{"compound": "sinoite (Si₂N₂O)", "system": "(010) slab, t_film = 11.1 Å", "method": "LDA", "remark": "doubtful: it includes the strain energy of another functional's geometry", "specific surface energy [J m-2]": 2.32}
{"compound": "(112̄0)-oriented WC-type TaC surface", "space_group": "No. 187", "system": "t_film = 9.1 Å", "method": "PET-OMat-S (machine-learned potential)", "specific surface energy [J m-2]": 2.33, "measured": "TaC (phase not stated): mean surface energy = 1.29 J/m² (1373 K)"}